First-principles data

rev-vdW-DF2//r2SCAN+rVV10 predicts that the removal of one surface atom as AlCl3(g) on AlN(10-10), with one OH on each top Al and one H on each top N, after replacing 6.5 OH per nm² by Cl (0.93 nm² cell) (remark: not checked against measurements; an upper bound; the starting surface has a lower form) has a removal energy (at the easiest site found, with any ligands taken from the surface) of 6.00 eV. HSE06 on r2SCAN geometries predicts that 4H-SiC (P63mc) doped with antimony to 3.0×10²¹ cm⁻³ (6.25% of the carbon sites) (charge-neutral periodic doping, hexagonal site bonded to 4 silicon atoms, cell fixed to the undoped r2SCAN lattice, dopant site symmetry 3m, no spin-orbit interaction) (remark: not checked against measurements; another form is close in energy, and other methods may prefer it; the valence band edge is ill-defined) has a computed mean energy of the lowest majority-spin impurity band in the gap (above the valence band edge) of 0.080 eV, a computed bottom of the lowest majority-spin impurity band in the gap (above the valence band edge) of -0.27 eV, a computed top of the lowest majority-spin impurity band in the gap (above the valence band edge) of 0.90 eV, a filling of the lowest majority-spin impurity band in the gap of 100 %, a share on Sb of the lowest majority-spin impurity band in the gap of 36 % and a share on Sb's neighbors of the lowest majority-spin impurity band in the gap of 16 %.